With r2SCAN ΔSCF, we obtain for La on Zr's site next to Nb on Zr's site in monoclinic ZrO2 in P21/c (charge 0, atom: Nb with 7 O at 1.88 to 2.26 Å, part of the defect) (remark: such values missed their lab check, which had only other elements) a core-level Nb 3d binding-energy shift (relative to Nb on Zr's site at charge +1) of -0.29 eV, an initial-state part of the Nb 3d shift (relative to Nb on Zr's site at charge +1) of -0.32 eV and a final-state (screening) part of the Nb 3d shift (relative to Nb on Zr's site at charge +1) of 0.03 eV.